First-principles data

compound  space group  case  functional  remark  density of electronic states g(E) within roughly 0.4 eV on either side of the Fermi level [states/eV per atom]
NiRuW2  P4/mmm, no. 123  substitutional Cu impurity at the Ni site (CuNi), 1/8 substitution  DFT-PBEsol  doubtful: the average over energy may be far from the value at the Fermi level itself, and can even change the other way  0.601
Pb5Se5S  C2/m, no. 12  -  hybrid DFT (HSE06)  -  0.435
Sn2PdAu3In3  P3m1, no. 156  substitutional Sb impurity at the Sn site (SbSn) (10-fold site), 1/8 substitution  DFT-PBEsol  -  0.364
Ti3ZrN4  Pmmm, no. 47  -  DFT-PBEsol  -  0.402